Calculated properties

Within B3LYP-D4/C-PCM with 12 explicit outer waters, aqueous C2HO4⁻ (singlet, protonated at carboxyl O; ligand, in any protonation state: oxalate) is found to have an average number of HBs donated to the outer solvating waters of 0.3 and an average hydrogen-bond number ⟨NHB⟩ (donor: outer waters, acceptor: solute) of 4.7. the gas-phase ion-pair formation e⁻ + Mo(C2H4)(CO)4 → Mo(C2H4)(CO)3⁻ + CO⁺ + e⁻ was studied in r²SCAN-D4//ωB97X-D3(BJ) (remark: not checked against measurements), where its Eth (thermochemical, 0 K) equals 13.85 eV.